The (110) surface of zinc-blende CdSe [F-43m] (12.9 Å film) was studied in HSE, where its theoretical smallest direct gap equals 2.103 eV. In the lab, bulk CdSe (zincblende, F-43m) shows a band gap of 1.7 eV (300 K).

monoclinic In$_4$AlP$_4$Sb [Cm, #8] was studied in GGA-PBE, where its lowest optical phonon at the zone centre (negative if imaginary) equals 40.32 cm⁻¹.

NaCl-type LaAs was studied in vdW-DF (remark: doubtful), where its density of states within about 0.4 eV of the Fermi level equals 0.117 states/eV per atom.

ZnSnP2 [P-4m2] was studied in GGA-PBE, where its lattice constant a equals 4.043 Å and its lattice constant c equals 5.679 Å.